DFT results

According to r²SCAN+rVV10, Cr incorporated on the Ge sublattice (Cr(Ge)) in alpha-germanium monotelluride (doped with 12.5% chromium) has a net spin moment of the cell of 4 μB and a largest spin moment on one atom of 3.949 μB.
At the PBEsol level, a neutral Cd-site vacancy (V(Cd)) (next to 4 Se) in Mg2Cd2Se3Te (R3m, No. 160) (32-site supercell) (remark: doubtful: the moment doesn't fit the electron count, so bands are partly filled on this k-mesh) shows a net spin moment of the cell of 1.066 μB and a largest spin moment on one atom of 0.130 μB.
At the r²SCAN+D3(BJ)-ATM level, Cd incorporated on the Al sublattice (Cd(Al)) (site 2 of 2) in ScAlN2 (scandium aluminum nitride) (P2/m, No. 10) (sublattice concentration 1/6) (remark: doubtful: the moment doesn't fit the electron count, so bands are partly filled on this k-mesh) shows a net spin moment of the cell of 0.809 μB and a largest spin moment on one atom of 0.136 μB.
According to PBEsol, Ca incorporated on the Zr sublattice (Ca(Zr)) in monoclinic zirconium oxide (P2_1/c, No. 14) (sublattice concentration 1/8) has a net spin moment of the cell of 2 μB and a largest spin moment on one atom of 0.419 μB.
At the LDA level, a neutral B-site vacancy (V(B)) in BaAlBO3F2 (P6_3/m, No. 176) (48-site supercell) shows a net spin moment of the cell of 3 μB and a largest spin moment on one atom of 0.913 μB.
According to PBEsol, Fe incorporated on the Pb sublattice (Fe(Pb)) in alpha-lead(IV) oxide (doped with 6.25% iron) (remark: doubtful: the moment doesn't fit the electron count, so bands are partly filled on this k-mesh) has a net spin moment of the cell of 2.972 μB and a largest spin moment on one atom of 2.029 μB.
According to r²SCAN+rVV10, Rh substituting for Ge in HfGeO4 (C2/c) (1 in 4) has a net spin moment of the cell of 1 μB and a largest spin moment on one atom of 0.676 μB.
At the r2SCAN level, a neutral Mn-site vacancy (V(Mn)) in Mn-Fe-Ni compound MnFe2Ni (P-6m2, No. 187) (36-site supercell) (remark: doubtful) shows a net spin moment of the cell of 86.32 μB.
At the PBEsol level, Co incorporated on the Si sublattice (Co(Si)) (site 4 of 5) in SiC (carborundum) (P3m1, No. 156) (sublattice concentration 1/20) (remark: doubtful) shows a net spin moment of the cell of 0.125 μB and a largest spin moment on one atom of 0.089 μB.
According to r²SCAN+D3(BJ), Ti incorporated on the vanadium sublattice (Ti(V)) in a sheet of V2CdBr6 (vanadium cadmium bromide) (sublattice concentration 1/10) has a net spin moment of the cell of 29 μB and a largest spin moment on one atom of 2.714 μB.
At the DD-r²SCANH level, the neutral Cl self-interstitial (Cl(i)) in Fr2TaSCl5 (I4mm, No. 107) (36-site supercell) shows a net spin moment of the cell of 1 μB and a largest spin moment on one atom of 0.648 μB.
At the PBEsol level, Ru substituting for Li in LiNbO2 (P63/mmc) (1 in 8) (remark: doubtful: the cell isn't fully relaxed) shows a net spin moment of the cell of 1 μB and a largest spin moment on one atom of 0.614 μB.
According to PBEsol, Br incorporated on the S sublattice (Br(S)) (site 2 of 3) in BeY3CrS7 (beryllium yttrium chromium sulfide) (P6_3, No. 173) (sublattice concentration 1/14) (remark: not the ground state; doubtful: the moment doesn't fit the electron count, so bands are partly filled on this k-mesh) has a net spin moment of the cell of 6.5 μB and a largest spin moment on one atom of 2.836 μB.
At the LDA level, a neutral Nb-site vacancy (V(Nb)) in NbOCl2Br (C2, No. 5) (30-site supercell) shows a net spin moment of the cell of 1 μB and a largest spin moment on one atom of 0.383 μB.
According to SCAN+rVV10, Al substituting for Sn in SnGeO2 (P4/nmm) (1 in 8) has a net spin moment of the cell of 0.999 μB and a largest spin moment on one atom of 0.117 μB.
According to PBEsol, a neutral Co-on-Mg antisite in MgCo6GaC2 (Fm-3m) (40-atom cell) (remark: doubtful) has a net spin moment of the cell of 8.243 μB.
At the PBEsol level, a neutral Y-site vacancy (V(Y)) (site 1 of 2) in Y2Sc3InN6 (yttrium scandium indium nitride) (Pm, No. 6) (24-site supercell) (remark: doubtful) shows a net spin moment of the cell of 0.449 μB and a largest spin moment on one atom of 0.092 μB.
According to LDA, neutral W on the Te site (W(Te)) (site 2 of 2) in W2MoSe2Te4 (P-6m2, No. 187) (36-site supercell) (remark: doubtful) has a net spin moment of the cell of 0.001 μB and a largest spin moment on one atom of 0.000 μB.
According to DD-PBE0, Al substituting for Si in SiSTe (P-1) (1 in 12) (remark: doubtful) has a net spin moment of the cell of 1 μB.
At the PBEsol level, Ga substituting for Zn in ZnAu2F8 (P21/c) (1 in 4) (remark: doubtful) shows a net spin moment of the cell of 0.254 μB and a largest spin moment on one atom of 0.023 μB.
At the r2SCAN level, Bi substituting for Sn in Ba2ZrSnO6 (Fm-3m) (1 in 4) (remark: doubtful) shows a net spin moment of the cell of 0.407 μB and a largest spin moment on one atom of 0.076 μB.
At the r²SCAN+D3(BJ)-ATM level, Sn incorporated on the Bi sublattice (Sn(Bi)) in BiTaO4 (bismuth orthotantalate) (Pnc2, No. 30) (sublattice concentration 1/4) shows a net spin moment of the cell of 1 μB and a largest spin moment on one atom of 0.209 μB.
According to MS1, neutral interstitial H (H(i)) in La2HfO5 (lanthanum hafnium oxide) (Cmcm, No. 63) (48-site supercell) has a net spin moment of the cell of 0.999 μB and a largest spin moment on one atom of 0.073 μB.
At the PBEsol level, H incorporated on the O sublattice (H(O)) (3-fold site) in LuSeO3F (P2_1/m, No. 11) (sublattice concentration 1/12) (remark: doubtful: the cell isn't fully relaxed) shows a net spin moment of the cell of 1 μB and a largest spin moment on one atom of 0.169 μB.